compound & case & functional & remark & out-of-plane offset of the central anion from the metals' mean height, positive upward, at s = 0.38 Å [Å] & out-of-plane offset of the central anion from the metals' mean height, positive upward, at s = 0.77 Å [Å] & out-of-plane offset of the central anion from the metals' mean height, positive upward, at s = 1.16 Å [Å] & out-of-plane offset of the central anion from the metals' mean height, positive upward, at s = 1.54 Å [Å] & out-of-plane offset of the central anion from the metals' mean height, positive upward, at s = 1.93 Å [Å] & out-of-plane offset of the central anion from the metals' mean height, positive upward, at s = 2.34 Å [Å] \\
\hline
In$_{2}$Se$_{2}$Te monolayer, α-In$_{2}$Se$_{3}$ structure, selenium-indium-selenium-indium-tellurium from the bottom & coherent P reversal, clamped lattice, initial state: fourfold metal bottom, sixfold top, s = path length in all-atom coordinates, polar form = fourfold metal below & r²SCAN+rVV10 & not checked against measurements; rough, as the gap is nearly or fully closed & 0.43 & 0.39 & 0.33 & 0.26 & 0.17 & 0.07 \\